| formula | space group | theory | remark | result |
|---|---|---|---|---|
| BaCu$_{5}$Al$_{2}$Ge | No. 63 | r2SCAN meta-GGA | - | formation energy -0.2 eV per atom |
| Er$_{2}$Cl$_{3}$ | No. 12 | vdW-DF3-opt2 | 4f moments left out | magnetic moment 0.0 μ_B/atom |